Simulation summary

## LiNbWO6 in R3
r2SCANh results
formation energy per atom: -2.50 eV atom⁻¹

## CaV₂O₅ in Pmmn
r2SCAN+DMFT at 600 K with no U on the anions, paramagnetic, at long wavelengths results
static electronic refractive index (DFT+DMFT): 2.24

## SnGeSe₄ in P4₁22
r2SCAN results
cell volume per atom: 25.2 Å³ per atom

## YbMg₆V₂O₉ in P-3m1, temperature: 300
Boltzmann equation in PET-OMat, on a structure that the potential relaxed and DFT didn't results
average lattice thermal conductivity at 300 K from the Boltzmann transport equation with a machine-learned potential: 10.94 W/m-K
average lattice thermal conductivity without isotope scattering at 300 K from the Boltzmann transport equation with a machine-learned interatomic potential: 11.47 W/m-K
average phonon linewidth-to-frequency ratio at 300 K from the Boltzmann transport equation with a machine-learned interatomic potential: 1.14 %
MLIP-BTE fraction of phonon thermal conductivity arising from intermode tunneling at 300 K: 5.77 %
four-phonon scattering rate normalized to the total rate for heat-carrying phonons at 300 K (BTE with MLP force constants): 7.7 %
phonon mean free path at 50% cumulative lattice thermal conductivity at 300 K (BTE, machine-learning potential): 11.7 nm

## Ba₅Hg₂C in I4/mmm
r2SCAN results
formation energy per atom: -0.08 eV atom⁻¹

## Mn₂Pd₅Sn in Pbam
r2SCAN results
net magnetization: 0.00 Bohr magnetons per atom

## ZnBeFe₂Si₂O₈ in R3
r2SCAN+U results
bulk modulus B0: 135 GPa

## Mg₂Be₈Se₇S₃ in P-4m2
a learned potential, at 300 K with vibrations, on a structure that the potential relaxed and DFT didn't results
finite-temperature volume V at 300 K (MLIP, vibrations included): 17.75 Å³ per atom

## AlBN₂ in I-42d
HSE06 results
calculated lowest direct bandgap: 4.12 eV
theoretical density: 3.46 g/cm³
formation energy with respect to competing phases: 268 meV atom⁻¹

## Zn₄Ga₅Al₃O₁₆ in Pmma
HSE06 results
calculated lowest direct bandgap: 4.79 eV

## D019 Fe₃Sn in P6₃/mmc, double counting: fixed, bands: r2scan, kelvin: 600
r2SCAN+DMFT at 600 K with a fixed double counting results
resistivity change with the assumed scattering rate scaled by 0.1: 5 %
DMFT power factor in the paramagnetic state at 600 K: 0.5 μW/(cm K²)
electronic contribution to the thermal conductivity of the paramagnetic phase at 600 K (DMFT): 10.1 W/m-K

## (110) Re₂RuB₆ surface in Cmcm
r2SCAN results
surface energy per unit area: 3.46 J/m2

## Ti₂Mo₂C₃ in C2/m, spin-orbit: if heavy
r2SCAN results
Allen-Dynes logarithmic average frequency ωln (r2SCAN, any SOC correction included): 32.3 meV
London magnetic penetration depth of the defect-free crystal (r2SCAN plus any SOC correction): 57 nm
ξ0 (clean limit, r2SCAN + any SOC correction): 2560 nm
electron–phonon coupling constant times mean square phonon energy (r2SCAN, including any spin–orbit correction): 715 meV²

## Zn4In2Te5 in I41/amd
r2SCAN+rVV10 results
formation energy per atom: -0.41 eV atom⁻¹

## Zn₂GaO₂N in P6₃mc
HSE06 results
calculated energy band gap: 2.46 eV

## CsCdSbTe₃ in Cmcm
r2SCAN results
cell volume per atom: 38.1 Å³ per atom

## Cu2Pd3O8 in C2/m
r2SCAN+U results
cell volume per atom: 10.9 Å³ per atom

## Sr₂MgBi₂ in Cmc2₁, temperature: 600, bands: hse06, carriers: holes, doping: 19
strained cells' levels (r2SCAN, without spin-orbit coupling) results
DP constant for holes: 2.7 eV

## LiAlW₄Si₇N₁₆ in R-3m
HSE06 results
calculated energy band gap: 2.80 eV

## Cs₂BiSb in P2₁2₁2₁, temperature: 300
HSE06 results
lattice contribution to the thermal conductivity at 300 K, maximum over all directions (Boltzmann transport, HSE06): 0.32 W/m-K
directionally averaged lattice thermal conductivity κL of the isotopically pure crystal at 300 K from the HSE06 phonon BTE: 0.23 W/m-K
HSE06-BTE ratio of four-phonon to total scattering for heat-conducting modes at T = 300 K: 15.9 %
phonon mean free path at 50% cumulative lattice thermal conductivity at 300 K (BTE, HSE06): 7.6 nm
κ_lat (a axis, 300 K, HSE06 BTE): 0.18 W/m-K
HSE06-BTE κl ∥ b at 300 K: 0.32 W/m-K

## (01-18) BSe surface in R3m
r2SCAN+rVV10 results
remark: may be polar
surface energy per unit area: 0.82 J/m2

## BiSbS₃ in R3m
r2SCAN results
shear elastic modulus: 15 GPa
tensile modulus: 37 GPa

## (013) Hf₂IrAl₃ surface in P2₁/m
r2SCAN results
surface energy per unit area: 1.90 J/m2

## LiHf₃N₄ in Pm-3m, compare: mixture
BEEF-vdW against the same mixture relaxed again results
formation energy from competing phases (BEEF-vdW): 42 meV atom⁻¹

## NbNiTe₅ in Cmcm
r2SCAN+rVV10 results
highest plasma frequency ωp in any direction: 4.05 eV
plasma frequency ratio (largest/intermediate): 1.5

## Cu(BF₄)F in C2/c
derived from displacements and Berry phases for the dielectric response (r2SCAN+U+rVV10) results
wavenumber of the lowest infrared-active vibration: 136 1/cm

## (101) InGa₃S₄ surface in Pnma, differently terminated
r2SCAN+rVV10 results
surface energy per unit area: 0.55 J/m2

## TlPbCo2GeO4(PO4) in P21
r2SCAN+U results
bulk modulus B0: 42 GPa

## LiGd₃W₃SiO₁₆ in P-4
r2SCAN results
cell volume per atom: 12.4 Å³ per atom

## SiPCl in P3m1
r2SCAN results
formation energy per atom: -0.68 eV atom⁻¹

## ZrNbSe2 in P-6m2
r2SCAN results
theoretical density: 7.50 g/cm³
formation energy with respect to competing phases: 155 meV atom⁻¹
cohesive energy Ec: 5.37 eV atom⁻¹
electronic DOS g(EF): 0.59 per eV per atom

## Cs₂Pd₃SnSe₆ in R-3m
r2SCAN+rVV10 results
bulk modulus B0: 29 GPa